Simulation summary

## stannite-type ZnCu$_2$GeS$_4$, Ni$_{\mathrm{Cu}}$, 1 in 10
vdW-DF-cx results
net spin moment of the cell: 1 μB
largest spin moment on one atom: 0.644 μB

## Al$_4$NiRh$_2$ (R$\bar{3}$m, rhombohedral)
SevenNet-l3i5 (machine-learned potential) results
formation energy: -0.85 eV/atom

## Bi$_8$Mg$_4$EuSr$_3$ (Amm2, orthorhombic)
HSE06 results
largest spin moment on one atom: 7.026 μB
energy of mixing from EuMgBi2 and SrMgBi2 in the I4/mmm structure: -0.060 meV/atom

## Cu$_3$Sr$_2$O$_5$ (Cmmm, orthorhombic), C$_{\mathrm{O}}$ (site 1 of 3), 20% C
HSE06 results
density of states within about 0.4 eV of the Fermi level: 0.212 states/eV per atom

## Pd3V2S8 (P-3m1), sheet, 1 layer
vdW-DF results
remark: doubtful: it includes the strain energy of another functional's geometry
formation energy: -0.60 eV/atom

## CaPdAuGa2, (100) film, about 8 Å thick (on the ordered crystal's own axes), with Cd for the outermost Au
r2SCAN results
density of states within about 0.2 eV of the Fermi level: 0.528 states/eV per atom

## RuTi$_3$(100) (Immm, orthorhombic), 9.2 Å film
HSE06 results
remark: doubtful: it includes the strain energy of another functional's geometry
surface energy: 2.55 J/m2

## γ′-Ni3Al (Pm-3m), (311) surface, 5.3 Å film
HSE06 results
remark: doubtful
work function: 4.31 eV

## Pd$_3$Ta$_2$(110) (I4/mmm, tetragonal), 7.9 Å film
r2SCAN results
density of states within about 0.2 eV of the Fermi level: 0.888 states/eV per atom

## Zn$_7$S$_3$Se$_4$ (R3m, rhombohedral), Bi$_{\mathrm{Se}}$ (site 2 of 4), 1 in 12
PBEsol results
substitution energy: 3.00 eV

## Y2VIrRh2 (C2/m)
r2SCAN results
computed band gap: 0.00 eV

## ZnZr$_4$N$_3$ (P6$_3$/mmc, hexagonal), neutral V$_{\mathrm{Zn}}$, 48-atom cell
r2SCAN results
density of states within about 0.4 eV of the Fermi level: 0.425 states/eV per atom